Computed values

compound, symmetry, method, net moment [μB/atom]
Eu4Sb2O, I4/mmm, PBEsol+SOC, 4.0